| Formula | Symmetry | Case | Functional | Remark | Result |
|---|---|---|---|---|---|
| W2MoS6 | Cm | -1.2% biaxial strain in the (001) plane | CHGNet 0.3.0+D3(BJ) (machine-learned potential) | - | E_strain 1.676 meV per atom; mean biaxial stress (tension positive) -1.265 GPa |
| La2MnCoSi2 | P-4m2 | +2.4% uniaxial strain along [110] | MACE-MPA-0 (machine-learned potential) | - | E_strain 3.784 meV per atom; σ (uniaxial, tension positive) 2.445 GPa |
| TaTiSi2 | Cmmm | (010)-plane biaxial strain: +1.6%, cell clamped out of plane | PET-OMAD-S (machine-learned potential) | - | E_strain 10.12 meV per atom; mean biaxial stress (tension positive) 6.516 GPa |
| C | Fd-3m | uniaxially strained by +1.5% along [001] | PBE | - | E_strain 3.967 meV per atom; σ (uniaxial, tension positive) 15.19 GPa |
| Ba2TiOF6 | Cc | -1.5% uniaxial strain along [010] | PET-OMat-S (machine-learned potential) | - | E_strain 0.606 meV per atom; σ (uniaxial, tension positive) -0.814 GPa |
| Na2TiO3 | C2/c | uniaxially strained by +1% along [001] | PET-OMAD-S (machine-learned potential) | - | E_strain 0.546 meV per atom; σ (uniaxial, tension positive) 1.610 GPa |
| CdGa2O4 | R3m | +1.5% shear strain between [1-100] and [0001] | MACE-MPA-0 (machine-learned potential) | - | E_strain 0.217 meV per atom; σ_shear 0.373 GPa |
| MoTe2 | - | nanosheet, uniaxial strain of +1.5% in the sheet plane, transverse to the shortest primitive vector, no Poisson relaxation | LDA | - | E_strain 2.921 meV per atom; uniaxial stress (tension positive) 1.570 N/m |
| ReO3-type WO3 | - | under biaxial strain of -3% in the (110) plane | PBEsol | - | E_strain 37.90 meV per atom; mean biaxial stress (tension positive) -15.44 GPa |
| ordered Ta0.75Nb0.25Ru | I4/mmm | uniaxially strained by +3.6% along [001] | PBE | doubtful | E_strain 12.58 meV per atom |
| K3CO3F | R-3c | under biaxial strain of -1% in the (10-10) plane | PBE | - | E_strain 0.519 meV per atom; mean biaxial stress (tension positive) -0.439 GPa |
| Pb4Zn2SeTe5 | Pm | under biaxial strain of -0.8% in the (010) plane | PBE | - | E_strain 0.657 meV per atom; mean biaxial stress (tension positive) -0.331 GPa |
| Rh2NiCu | Cm | uniaxially strained by +1.5% along [100] | PET-OMat-S (machine-learned potential) | - | E_strain 1.361 meV per atom; σ (uniaxial, tension positive) 2.249 GPa |
| ordered Mo0.5W0.5S2 | P-6m2 | under biaxial strain of -2% in the (0001) plane | PBE+D3(BJ) | - | E_strain 13.64 meV per atom; mean biaxial stress (tension positive) -6.329 GPa |
| BiSbSe2Te | - | nanosheet, uniaxial ε = +2% along the shortest lattice translation | PBE+D3(BJ) | - | E_strain 1.943 meV per atom; uniaxial stress (tension positive) 1.105 N/m |
| ordered Ga0.5Al0.5P | R3m | under biaxial strain of -4.5% in the (0001) plane | PBE | - | E_strain 49.51 meV per atom; mean biaxial stress (tension positive) -8.934 GPa |
| Hf3ZrN4 | I4/mmm | -1.2% biaxial strain in the (110) plane | PET-OMat-S (machine-learned potential) | - | E_strain 4.958 meV per atom; mean biaxial stress (tension positive) -5.731 GPa |
| W3Re | Immm | uniaxially strained by +1.6% along [010] | PET-OMat-S (machine-learned potential) | - | E_strain 4.672 meV per atom; σ (uniaxial, tension positive) 5.823 GPa |
| AsF5 | I4/m | (001)-plane biaxial strain: +1.6%, cell clamped out of plane | r2SCAN+D4 | - | E_strain 0.476 meV per atom; mean biaxial stress (tension positive) 0.353 GPa |
| PtS2 | P-3m1 | -1.5% uniaxial strain along [11-20] | LDA | - | E_strain 2.181 meV per atom; σ (uniaxial, tension positive) -2.801 GPa |
| Ga2AlPAs2 | Pm | under biaxial strain of +1% in the (001) plane | SevenNet-0 (machine-learned potential) | - | E_strain 1.808 meV per atom; mean biaxial stress (tension positive) 1.252 GPa |
| In2Ga2Sb3P | R3m | uniaxially strained by +1.5% along [11-20] | LDA | doubtful: it includes the strain energy of another functional's geometry | E_strain 3.414 meV per atom |
| ScAlO3 | R3c | +1.6% biaxial strain in the (0001) plane | PBEsol | - | E_strain 7.144 meV per atom; mean biaxial stress (tension positive) 7.364 GPa |
| SrCu4As2 | R-3m | (0001)-plane biaxial strain: -3%, cell clamped out of plane | r2SCAN | doubtful | E_strain 25.57 meV per atom |
| TaMo | R-3m | +3% biaxial strain in the (0001) plane | EAM (force field) | - | E_strain 34.71 meV per atom; mean biaxial stress (tension positive) 10.87 GPa |
| ScAl3O6 | P-3m1 | -3% biaxial strain in the (0001) plane, other dimensions held | PBEsol | - | E_strain 32.40 meV per atom; mean biaxial stress (tension positive) -18.55 GPa |
| Y2Re4SiGeC2 | Amm2 | -1.2% biaxial strain in the (001) plane | PBEsol | - | E_strain 5.146 meV per atom; mean biaxial stress (tension positive) -4.026 GPa |
| IrCo | R-3m | under biaxial strain of -1.6% in the (0001) plane | PET-OMat-S (machine-learned potential) | - | E_strain 10.85 meV per atom; mean biaxial stress (tension positive) -8.494 GPa |
| CaB6 | Pm-3m | -0.75% uniaxial strain along [001] | r2SCAN+D3(BJ) | - | E_strain 0.814 meV per atom; σ (uniaxial, tension positive) -3.343 GPa |
| HgClI | P-4m2 | +3% shear deformation between [100] and [001] | PET-OMat-S+D3(BJ) (machine-learned potential) | - | E_strain 0.127 meV per atom; σ_shear 0.075 GPa |
| B1 LiH | - | under biaxial strain of +1% in the (001) plane | PET-OMAD-S (machine-learned potential) | - | E_strain 0.478 meV per atom; mean biaxial stress (tension positive) 1.016 GPa |
| TaNb2CN2 | Imm2 | under biaxial strain of +3% in the (001) plane | MACE-MPA-0 (machine-learned potential) | - | E_strain 23.32 meV per atom; mean biaxial stress (tension positive) 10.61 GPa |